DFT results

Q: What does GGA-PBEsol give for polar orthorhombic (Pca21) HfO2 with K on 6.25% of the cation sites and compensating vacancies on 4.69% of the O sites (stress-free, one quasi-random Hf30K2O61 cell) (remark: not checked against measurements; the polar phase is strongly distorted)?
A: The bulk modulus (Voigt–Reuss–Hill average) is 183 GPa and the Hill-averaged shear modulus is 86 GPa.

Task: estimate the r2SCAN+rVV10 result for monoclinic (P21/c) HfO2 with Y on 3.12% of cation sites and F on 1.56% of anion sites (stress-free, Hf31YO63F SQS supercell, one configuration) (remark: not checked against measurements).
Answer: bulk modulus (Voigt–Reuss–Hill average) 190 GPa and Hill-averaged shear modulus 102 GPa

Task: estimate the r²SCAN result for polar o-phase Hf0.5Zr0.5O2 (Pca21, No. 29) with S at an anion-site fraction of 1.56% (stress-free, Hf16Zr16O63S SQS supercell, one configuration) (remark: not checked against measurements).
Answer: bulk modulus (Voigt–Reuss–Hill average) 207 GPa and Hill-averaged shear modulus 108 GPa

Task: estimate the r2SCAN+rVV10 result for the monoclinic P21/c phase of HfO2 with 3.12% of the O atoms removed for charge compensation and 12.5% of the cations replaced by Y, layer by layer, in adjacent cation planes normal to the b axis of the ferroelectric phase (fully relaxed Hf28Y4O62 supercell) (remark: not checked against measurements).
Answer: bulk modulus (Voigt–Reuss–Hill average) 180 GPa and Hill-averaged shear modulus 91 GPa

Q: What does r2SCAN+rVV10 give for Hf0.25Zr0.75O2:Si (6.25 cat%) in the monoclinic P21/c phase (stress-free, Zr23Hf7Si2O64 SQS supercell, one configuration) (remark: not checked against measurements)?
A: The bulk modulus (Voigt–Reuss–Hill average) is 204 GPa and the Hill-averaged shear modulus is 89 GPa.

Q: What does HSE06 give for polar o-phase Hf0.5Zr0.5O2 (Pca21, No. 29) with Se at an anion-site fraction of 6.25% (stress-free, Hf16Zr16O60Se4 SQS supercell, one configuration) (remark: not checked against measurements)?
A: The bulk modulus (Voigt–Reuss–Hill average) is 183 GPa and the Hill-averaged shear modulus is 79 GPa.

Task: estimate the HSE06 result for Sr-substituted polar orthorhombic Hf0.25Zr0.75O2 with Sr on 6.25% of cation sites and 3.12% of the O sites vacant to compensate it (stress-free, Zr23Hf7Sr2O62 SQS supercell, one configuration) (remark: not checked against measurements).
Answer: bulk modulus (Voigt–Reuss–Hill average) 190 GPa and Hill-averaged shear modulus 93 GPa

Q: What does GGA-PBEsol give for Ca-substituted polar orthorhombic Hf0.25Zr0.75O2 with Ca on 6.25% of cation sites and 3.12% of the O sites vacant to compensate it (stress-free, Zr23Hf7Ca2O62 SQS supercell, one configuration) (remark: not checked against measurements)?
A: The bulk modulus (Voigt–Reuss–Hill average) is 200 GPa and the Hill-averaged shear modulus is 92 GPa.